First-principles data

The reaction Si-C + CH3OH → Si-OCH3 + H-C of one molecule with one Si-C bond in non-crystalline SiCN hydrogenated to 39 at.% H (cell formula Si36N22C28H54) (product of attack on Si (linked to 3 N, 1 C) with C leaving (linked to 2 H, 2 Si, at 107°/110°/115° to the bond), for one representative linkage of 1.89 Å) was studied in r²SCAN+rVV10 (remark: the glass is a bond-switching model), where its distance from the attacked Si to the leaving C equals 3.47 Å, its distance from the attacked Si to the molecule's O equals 1.64 Å, its distance from the molecule's O to the transferred H equals 2.35 Å and its distance from the leaving C to the transferred H equals 1.09 Å.

The reaction Si-C + H2O → Si-OH + H-C of one molecule with one Si-C bond in non-crystalline silicon oxycarbide containing 9 atom % C but no H (simulation cell Si42C10O64) (at one 1.89 Å bond picked as typical, with the attacked Si bonded to 2 O and 2 C, and the leaving C to 4 Si at angles of 84°, 103° and 112° to the bond, in the product) was studied in r²SCAN+rVV10 (remark: the glass is a bond-switching model), where its distance from the attacked Si to the leaving C equals 2.97 Å, its distance from the attacked Si to the molecule's O equals 1.66 Å, its distance from the molecule's O to the transferred H equals 3.45 Å and its distance from the leaving C to the transferred H equals 1.11 Å.

Within r²SCAN+rVV10, the reaction Si-C + HF → Si-F + H-C of one molecule with one Si-C bond in SiOCN glass (H atomic fraction 11%, model stoichiometry Si40O40N18C10H14) (molecule in place ahead of cleavage of one typical 1.84 Å bond, between the attacked Si center with 1 O and 3 C ligands and a leaving C connected to 2 H and 2 Si at 105, 109 and 114 degrees to that bond) (remark: the glass is a bond-switching model) is found to have a distance from the attacked Si to the leaving C of 1.86 Å, a distance from the attacked Si to the molecule's F of 2.65 Å, a distance from the molecule's F to the transferred H of 0.97 Å and a distance from the leaving C to the transferred H of 2.64 Å.

The reaction Si-CH3 + H2 → Si-H + CH4 of one molecule with one Si-CH3 bond in hydrogenated amorphous silicon carbide (SiC:H) with 42% H (modelled as Si40C44H60) (at one 1.86 Å bond picked as typical, with the attacked Si bonded to 4 C, and the leaving C to 3 H and 1 Si at angles of 107°, 113° and 114° to the bond, with the molecule beside it, before it reacts) was studied in r²SCAN+rVV10 (remark: the glass is a bond-switching model), where its distance from the attacked Si to the leaving C equals 1.86 Å, its distance from the attacked Si to the molecule's attacking H equals 5.26 Å, its distance from the molecule's attacking H to the transferred H equals 0.75 Å and its distance from the leaving C to the transferred H equals 5.33 Å.

The reaction Si-C + HF → Si-F + H-C of one molecule with one Si-C bond in SiBCN glass (H atomic fraction 8%, model stoichiometry Si28B24N54C8H10) (product of attack on Si (linked to 3 N, 1 C) with C leaving (linked to 2 B, 2 Si, at 99°/107°/119° to the bond), for one representative linkage of 1.9 Å) was studied in r²SCAN+rVV10 (remark: the glass is a bond-switching model; other bonds change too; the molecule splits at another bond first), where its distance from the attacked Si to the leaving C equals 3.82 Å, its distance from the attacked Si to the molecule's F equals 1.57 Å, its distance from the molecule's F to the transferred H equals 3.41 Å and its distance from the leaving C to the transferred H equals 1.10 Å.

The reaction Si-C + HF → Si-F + H-C of one molecule with one Si-C bond in non-crystalline SiCN hydrogenated to 21 at.% H (cell formula Si46N32C26H28) (at one 2.03 Å bond picked for a low transition state, with the attacked Si bonded to 2 N and 2 C, and the leaving C to 4 Si at angles of 112°, 121° and 131° to the bond, with the molecule beside it, before it reacts) was studied in r²SCAN+rVV10 (remark: the glass is a bond-switching model), where its distance from the attacked Si to the leaving C equals 2.08 Å, its distance from the attacked Si to the molecule's F equals 2.80 Å, its distance from the molecule's F to the transferred H equals 0.97 Å and its distance from the leaving C to the transferred H equals 1.85 Å.

Within r²SCAN+rVV10, the reaction Si-C + HF → Si-F + H-C of one molecule with one Si-C bond in carbon-bridged OSG (SiCOH) with bridging CH2:O = 1:3 (model Si32C16O48H32) (product of attack on Si (linked to 2 O, 2 C) with C leaving (linked to 2 H, 2 Si, at 108°/110°/118° to the bond), for one representative linkage of 1.86 Å) (remark: the glass is a bond-switching model) is found to have a distance from the attacked Si to the leaving C of 3.67 Å, a distance from the attacked Si to the molecule's F of 1.60 Å, a distance from the molecule's F to the transferred H of 2.26 Å and a distance from the leaving C to the transferred H of 1.09 Å.